First-principles data

- PdSi (P213), (001) surface, 9.7 Å film: r²SCAN DOS within ~0.2 eV of EF 0.331 states/eV per atom
- Heusler LiNi2Sn(110) slab, 4.2-Å-thick slab: PBE mean nearest-neighbour (NN) spacing 2.530 Å, vertical distance between the film's topmost and bottommost nuclei 3.145 Å, shortest interatomic distance 2.512 Å
- Nb1 S3 Se1 W1 (P3m1, #156), neutral S vacancy (site 2 of 3), supercell size: 24 atoms: r²SCAN (remark: doubtful) DOS within ~0.4 eV of EF 0.409 states/eV per atom
- Mg1 S1(10-10) slab (P63mc, #186), 7.0-Å-thick slab: PET-OMat-S (machine-learned potential) γ_surf 0.6 J/m2
- Al1 As2 Bi2 Ga3 (Pm, #6), Si at the Ga position (site 3 of 3), Si doping level: 16.7%: PBE+D3(BJ) DOS within ~0.4 eV of EF 0.180 states/eV per atom
- C40 NbSi2 (P6222), (0001) surface, 4.4 Å film: PBEsol E_vac − EF 4.4 eV [experiment: NbSi2 (P6222): work function 4.18 eV (298 K)]
- wurtzite MgSe: HSE06 calculated maximum gap around the Fermi energy 3.712 eV, calculated energy gap between occupied and unoccupied states 3.712 eV [experiment: MgSe (zinc blende, F-43m): band gap 4.05 eV (300 K)]
- Al4 Co3 Rh1 (Im-3m, #229): PBEsol DOS within ~0.4 eV of EF 0.424 states/eV per atom